Computed values

formula & case & theory & remark & principal ⁷³Ge hyperfine value (smallest in size) [MHz] & principal ⁷³Ge hyperfine value (middle in size) [MHz] & principal ⁷³Ge hyperfine value (largest in size) [MHz] \\
\hline
zinc-blende Si$_{0.5}$Ge$_{0.5}$ & copper in an interstitial position (Cu$_{i}$), an ordered alloy, charge 0, spin 1/2, about Td symmetry, nucleus: Ge with 4 Si at 2.40 to 2.43 Å and 1 Cu at 2.80 Å, 2.8 Å from the atom with the most spin, mean of 6 alike & HSE06 & probably depends on the cell's size; the isotropic part lacks core polarization & -12.2 & -12.2 & -12.5 \\